Computed values

formula & theory & remark & thermochemical threshold energy at 0 K [eV] \\
\hline
gas-phase electron-impact dissociative ionization e + SiF$_{3}$Br → SiF$_{2}$Br⁺ + F + 2e & PBE0-D3(BJ)//ωB97X-D3(BJ) & not checked against measurements & 15.04 \\
gas-phase dissociative electron attachment e⁻ + YCl2(SMe) → YCl(SMe) + Cl⁻ & CCSD(T)//ωB97X-D3(BJ) & not checked against measurements & 1.86 \\
the gas-phase dissociative electron attachment e⁻ + Pt(MeCp)Me → Pt(MeCp) + CH3⁻ & r2SCAN-D4//ωB97X-D3(BJ) & not checked against measurements; a ground state's spin is unsure & 2.77 \\
gas-phase ion-pair dissociation e⁻ + CHI$_{2}$ → CHI⁺ + I⁻ + e⁻ & CCSD(T)//ωB97X-D3(BJ) & not checked against measurements & 8.00 \\